the reaction Al(N(CH3)2)3Cl* → Al(N(CH3)2)2Cl* + N(CH3)2* on Al/Co-terminated CoAl(110) by r²SCAN+rVV10//rev-vdW-DF2 (remark: this method puts whole depositions too far uphill; the slab's lower magnetic state isn't used) => ΔE_rxn (species adsorbed separately) -0.52 eV
amorphous InGaZnO_x (In/Ga/Zn molar ratio 1/3/6), O atom (bonded to 1 In, 1 Ga and 1 Zn; 3.11 Å from the defect) at an O vacancy holding one H (charge +1; as H on metal; the missing O was bonded to 2 In, 1 Ga and 1 Zn; nearest metals In at 1.8 Å, Zn at 2.2 Å, Ga at 2.2 Å, In at 2.5 Å and Zn at 3.4 Å) by r2SCAN meta-GGA (remark: not checked against measurements; a learned potential made the glass; includes a lasting rearrangement of the glass; without the cell's charged background, about 0.2 eV higher per unit of positive charge; with the core hole its sign may differ) => initial-state O 1s binding energy relative to the average for oxygen in the defect-free film -0.65 eV, defect-induced initial-state shift in the O 1s binding energy of the same atom 0.04 eV
hydroxylated α-Al2O3(0001), with 15.3 bridging OH per nm², surface O atom (bonded to 2 Al, and to Ti of the adsorbate; level with the adsorbate-free surface's top heavy atom) beside the adsorbed product of the step O-H* + Ti(OiPr)4 → O-Ti(OiPr)3* + iPrOH, coverage 0.73 per nm² by r²SCAN+rVV10 (remark: the product may have lower forms) => length of the shortest oxygen–aluminum bond 1.81 Å, maximum O–Al bond length 1.92 Å, surface–adsorbate O–Ti bond length 1.87 Å
bond-breaking step that turns adsorbed CH2N into adsorbed HCN plus hydrogen adatom on Al/Rh-terminated RhAl(110) by harmonic transition-state theory on RPBE//rev-vdW-DF2 => log10 of the rate constant of the forward reaction in s⁻¹ at 200 °C 3.1, log10 of the rate constant of the forward reaction in s⁻¹ at 300 °C 4.9, log10 of the rate constant of the forward reaction in s⁻¹ at 400 °C 6.2, log10 of the reverse reaction rate per site in s⁻¹ at unit coverages and 300 °C 5.6
amorphous MoO3 with 4.1 × 10¹⁴ OH/cm² (model of Mo native oxide), tricarbonyl(cycloheptatriene)molybdenum adsorbed, supercell area of 1.46 nm² by transition-state theory on HSE06-D3(BJ)//r²SCAN+rVV10 (remark: not checked against measurements; an electron probably moves on adsorption; one patch of a glass that a learned potential made) => molecular desorption activation energy from the local Arrhenius slope at 250 °C 0.91 eV, log10(k_des/s⁻¹) for molecular desorption at 150 °C 7.4, log10(k_des/s⁻¹) for molecular desorption at 250 °C 9.5, log10(k_des/s⁻¹) for molecular desorption at 350 °C 10.9, log10(k_des/s⁻¹) for molecular desorption at 450 °C 11.8
gaseous Ru(CO)3(NMe3)⁺, doublet, cation of: tricarbonyl(trimethylamine)ruthenium by ωB97X-D3(BJ) => zero-point vibrational energy (ZPVE) 4.086 eV
OH-terminated amorphous Ta2O5 (4.7 OH nm⁻²), 3-hexyne adsorbed, supercell area of 1.27 nm² by transition-state theory on rev-vdW-DF2//r²SCAN+rVV10 (remark: not checked against measurements; one patch of a glass that a learned potential made; the slab has a lower form) => molecular desorption activation energy from the local Arrhenius slope at 250 °C 0.77 eV, log10(k_des/s⁻¹) for molecular desorption at 150 °C 7.9, log10(k_des/s⁻¹) for molecular desorption at 250 °C 9.7, log10(k_des/s⁻¹) for molecular desorption at 350 °C 10.9, log10(k_des/s⁻¹) for molecular desorption at 450 °C 11.7
amorphous InGaZnO4 (cooled at 270 K/ps), O atom (bonded to 3 In and 1 Zn; 3.74 Å from the defect) at interstitial H (charge -1; as a hydroxyl; nearest metals In at 2.7 Å, In at 2.8 Å, Ga at 3.2 Å, In at 3.5 Å and Zn at 3.5 Å) by LAK on r²SCAN geometries (remark: such values missed their lab check; a learned potential made the glass; it may ionize in a larger cell; metals trap two of the electrons, and in HSE06 such forms are almost never as stable as charge +1) => C_Q (e²qQ/h) of ¹⁷O 2.96 MHz
bare Mo(110), surface Mo atom (bonded to 10 Mo, and to N of the adsorbate; 0.1 Å above the adsorbate-free surface's top heavy atom) beside intact adsorbed aniline, coverage 0.89 per nm² by r²SCAN on r²SCAN+rVV10 geometries => initial-state Bader charge of Mo (no core hole) 0.19 e, net Bader charge of the core-ionized molybdenum atom, core-hole charge included -0.25 e
O-loss channel forming SnBr⁻ in DEA to gaseous SnOBr by B2GP-PLYP-D3(BJ)//ωB97X-D3(BJ) (remark: not checked against measurements) => thermochemical reaction threshold ΔE(0 K) 1.91 eV
wurtzite Al0.67Sc0.33N with Ca on 8.33% of the cation sites and O on 8.33% of the anion sites, stress-free, one quasi-random Al28Sc16Ca4N44O4 cell by HSE06 hybrid DFT => static k value perpendicular to the c-axis at fixed strain 9.46, low-frequency dielectric constant for E ∥ c, clamped cell 12.86
β-Si3N4(0001) surface bearing 6.0 NH2 and 6.0 NH per nm², with adsorbed HI, molecularly adsorbed at 0.67 per nm² by HSE06-D3//r²SCAN+rVV10 (remark: not checked against measurements; at best metastable, as a reacted form is lower in r2SCAN+rVV10) => adsorption energy E_ads (negative = exothermic) -0.34 eV
amorphous InGaZnO_x (In/Ga/Zn molar ratio 2/1/1), O atom (of a hydroxyl; neighbours Ga at 1.84 Å (which has 4 O), In at 2.12 Å (5 O); H at 1.018 Å; 1.02 Å from the defect) at interstitial H (charge -1; as a hydroxyl; nearest metals Ga at 2.4 Å, Zn at 2.5 Å, In at 2.6 Å, Zn at 2.7 Å and Ga at 3.1 Å) by r2SCAN meta-GGA (remark: such values missed their lab check; a learned potential made the glass; metals trap two of the electrons, and in HSE06 such forms are almost never as stable as charge +1; includes a lasting rearrangement of the glass) => C_Q (e²qQ/h) of ¹⁷O 5.37 MHz, quadrupole asymmetry parameter η 0.34
the aqueous cleavage of the Si-O bond of Si(CH3)3-OSiH3 (a cluster model of a low-k organosilicate) by F⁻ with NH4⁺, 3 further explicit waters, etchant at 1 mol/L, its parts already together, associative path by LC-ωPBE-D3(BJ)/SMD//B3LYP-D4 (remark: this method missed its lab check; the change with temperature is unreliable) => log10 of the Eyring rate constant per bond (s⁻¹) at 80 °C and 1 M preassociated etchant -1.7
the gas-phase ligand exchange Ru(acac)2(CO)2 + Si2H6 → RuH(acac)(CO)2 + CH3C(O)CHC(CH3)OSiH2SiH3, acac: acetylacetonate by transition-state theory with Eckart tunneling on ωB97M-V//ωB97X-D3(BJ) (remark: not checked against measurements; part of the path wasn't followed, so the barrier may be higher) => log10 of the reaction efficiency k/k_coll at 100 °C in the high-pressure limit -19.8, log10 of the reaction efficiency k/k_coll at 200 °C in the high-pressure limit -16.7, log10 of the reaction efficiency k/k_coll at 300 °C in the high-pressure limit -14.7, log10 of the reaction efficiency k/k_coll at 400 °C in the high-pressure limit -13.3
H at the Σ5 (001) twist grain boundary in fcc Cu, interstitial, 1.56 solute atoms per nm² by r²SCAN + Landauer transport (remark: this method missed its lab check on pure metals' clean boundaries; may not be converged) => excess specific resistance relative to the clean boundary 0.036 fΩ m², specific resistance (resistance × area) 0.194 fΩ m², mean electron reflectivity 17.7 %, Landauer conductance per unit cross-sectional area 0.9114 ×10¹⁵ S/m²
cubic CdTe in F-43m, tensile loading in the [100] direction, uniaxial stress state by GGA-PBEsol (remark: past the first instability in r2SCAN) => true tensile stress σ at ε = 32.5% 11.1 GPa, true tensile stress σ at ε = 35% 11.7 GPa, true tensile stress σ at ε = 37.5% 12.0 GPa, true tensile stress σ at ε = 40% 11.9 GPa, true tensile stress σ at ε = 42.5% 11.3 GPa
clean W(110) surface, reaction HfI4 → HfI3* + I* at a full inhibitor layer of butylphosphonic acid (bound by BuPO3H2 → PC4H10O3* + ½ H2; 5.4 per nm²), less one molecule per cell,, supercell area 1.48 nm², p_gas = 10 Pa by transition-state theory on rev-vdW-DF2//r²SCAN+rVV10 (remark: not checked against measurements; from a constrained structure, not a true saddle; the inhibitors move aside, over an unknown barrier; the reference layer relaxed to a lower form; the top may be a constrained point on the way into the layer; with estimated vibrations) => Arrhenius Ea of the reaction from the adsorbed state at 250 °C 1.77 eV, log10 of the surface reaction rate constant relative to the adsorbed state, k in s⁻¹, T = 250 °C -5.0, log kb (base 10, backward reaction, s⁻¹) at 250 °C 7.6, log10 of the forward rate per site in s⁻¹ at 250 °C, ignoring the reverse reaction -14.4
unimolecular decomposition of CF3CH2(g) to CF3CH(g) and H(g), parent molecule: 2,2,2-trifluoroethyl radical by B2GP-PLYP-D3(BJ)//ωB97X-D3(BJ) (remark: not checked against measurements) => bond dissociation energy at 0 K 4.75 eV
gaseous tris(dimethylamido)(isopropyl)tin (Sn(iPr)(NMe2)3), Sn atom (bonded to 3 N and C), in the isolated-molecule limit by r²SCAN on r²SCAN+rVV10 geometries => initial-state Bader charge of Sn (no core hole) 1.92 e, net Bader charge of the core-ionized tin atom, core-hole charge included 2.09 e
fifth transition state in the aqueous cleavage of the Hf-O bond of Hf(OH)2F-OHf(OH)3 (a cluster model of HfO2) by H2O2 (keeping its O-O bond), 3 further explicit waters, etchant at 1 mol/L, a path on which the metal first binds the new group; at this point: Hf-O breaks by ωB97M-V/SMD//B3LYP-D4 => Wiberg index of the scissile Hf–O bond to the leaving group 0.06, IAO charge on the central Hf atom 1.85 e, IAO charge on the leaving O -0.69 e
the gas-phase reaction Ru(CO)4(N2) → Ru(CO)4 + N2 by ωB97M(2)//PBE0-D3(BJ) (remark: this method missed its lab check) => bond-breaking enthalpy at 298 K 37.6 kJ mol⁻¹
chlorine-passivated Si0.5Ge0.5(100)-2×1 surface with a single Cl bonded to every dimer atom, etch step (*Ge)2(*SiCl)GeCl + Cl2(g) → (*Ge)2GeCl2 + *SiCl2 (Cl2 breaking the Ge-Si dimer bond), attack on the 2.47 Å bond of Ge, initial distances to Cl, Ge, Ge and Si of 2.16, 2.44, 2.45 and 2.47 Å respectively, 1.22 nm² slab cell by r²SCAN+rVV10 (remark: this method missed its lab check on barriers; a lower path may exist; a state is metallic, and so sensitive to the k-mesh; one random arrangement of the alloy) => activation energy from the adsorbed state 1.17 eV, TS energy relative to isolated reactants 0.97 eV, backward barrier 2.72 eV, effective barrier (largest energy rise from an earlier to a later state along the pathway) 1.17 eV
SiO2 on Si(110), O atom (bonded to 2 Si at 1.58 to 1.80 Å with an angle of 132°; 0.0 Å from the defect's centre; 5.8 Å into the amorphous SiO2 from the interface) at an O dangling bond (backed by one Si) (charge -1; 5.8 Å into the amorphous SiO2 from the interface) in a stack by HSE06 ΔSCF (remark: atoms' shifts narrowly missed their lab check; one small model of the interface; atoms move off their sites) => O 1s core-level shift with respect to the mean binding energy in the interior of a-SiO2 without the defect -2.53 eV
SiH3Cl adsorbed on Si-terminated tetragonal WSi2(112) by r²SCAN+rVV10//rev-vdW-DF2 (remark: the same calculation in rev-vdW-DF2 missed its lab check on binding energies) => Gibbs free energy change on adsorption (harmonic) at 200 °C and 10 Pa 0.73 eV, Gibbs free energy change on adsorption (harmonic) at 300 °C and 10 Pa 0.94 eV, Gibbs free energy change on adsorption (harmonic) at 400 °C and 10 Pa 1.14 eV
bixbyite In2O3, Cu_{In} defect, defect charge +1, S = 3/2, In position (6 × O, d_avg = 2.18 Å), ~C1 point symmetry by r²SCAN on HSE06 geometries (remark: the ground state is unsure) => spin population summed over all Cu atoms 0.97 electrons, spin population summed over all In atoms -0.03 electrons, spin population summed over all O atoms 2.06 electrons
diamond cubic Si in Fd-3m, (Al_{Si} + Ga_{Si}) complex, charge -1, spin 1/2, about C3v symmetry, nucleus: Si with 3 Si at 2.34 to 2.35 Å and 1 Al at 2.41 Å, 4.04 Å from the atom with the most spin, mean of 3 alike by PBEsol on HSE06 geometries => spin density integrated over the atom's Voronoi cell 0.026 electrons
OH-terminated amorphous HfO2 (6.7 OH nm⁻²), reaction [C6H6N]* + MoCl5 → Cl* + [C6H6N]MoCl4 at a full inhibitor layer of aniline (bound by aniline + OH* → C6H6N* + H2O; 4.2 per nm²), supercell area 1.19 nm², p_gas = 10 Pa by transition-state theory on optB88-vdW//r²SCAN+rVV10 (remark: not checked against measurements; from a constrained structure, not a true saddle; one patch of a glass that a learned potential made; the adsorbed precursor is ionized, so this holds only at about one per cell; with estimated vibrations) => Arrhenius Ea of the reaction from the adsorbed state at 400 °C 1.17 eV, log10 of the surface reaction rate constant relative to the adsorbed state, k in s⁻¹, T = 400 °C 2.2
polar orthorhombic HfO2 (space group 29) with cation-site Mg at 6.25% and compensating O vacancies on 3.12% of the O sublattice, (001) film, εxx = εyy = +2%, single SQS cell (Hf30Mg2O62) by r²SCAN+rVV10 => ECN(Mg) 4.9, mean bond length at Mg sites 2.084 Å, ECN(Hf) 6.5, mean bond length at Hf sites 2.137 Å, ECN(O) 3.3, mean bond length at O sites 2.134 Å
HfSiO4 in non-crystalline form, reaction Hf-O + H2O → Hf-OH + H-O of one molecule with one Hf-O bond, minimum over the sampled bonds of this type by rev-vdW-DF2 on r²SCAN+rVV10 geometries (remark: the same calculation in r2SCAN+rVV10 missed its lab check on reaction energies; a learned potential made the glass; the search is unsure in glasses with a metal; the attacked bond doesn't fully break) => ΔE_rxn (vs. free molecule + empty glass, negative = favourable) -1.53 eV
anion dissociation (TaF3Cl⁻ → TaF3⁻ + Cl, gas phase) by ωB97M-V//ωB97X-D3(BJ) (remark: not checked against measurements) => E_diss at 0 K 5.39 eV
an isolated pair of neutral Ba and Ta atoms, lowest electronic state found, relative to the separate atoms by scalar-relativistic MP2 (remark: not checked against measurements) => pair potential V(r) at r = 0.4 Å 8608.4 eV, pair potential V(r) at r = 0.7 Å 1339.9 eV, pair potential V(r) at r = 0.8 Å 794.6 eV, pair potential V(r) at r = 0.9 Å 492.6 eV, pair potential V(r) at r = 1 Å 314.5 eV, pair potential V(r) at r = 1.1 Å 203.7 eV